crystal & system & functional & cadmium–ring nitrogen bond length [Å] & r$_{min}$(Cd–O$_{water}$) [Å] & largest Cd–O$_w$ bond distance [Å] \\
\hline
Cd(C$_3$H$_4$N$_2$)(H$_2$O)$_5$²⁺ (aq) & octahedral, singlet, ligand bound by 1 ring N, protonated at ring N; ligand, in any protonation state: imidazole & B3LYP-D4/C-PCM with no outer waters & 2.234 & 2.350 & 2.382 \\
aqueous [Cd(C3H3N2)(H2O)5]⁺ & octahedral, singlet, ligand bound by 1 ring N; ligand, in any protonation state: pyrazole & B3LYP-D4/C-PCM with no outer waters & 2.205 & 2.341 & 2.440 \\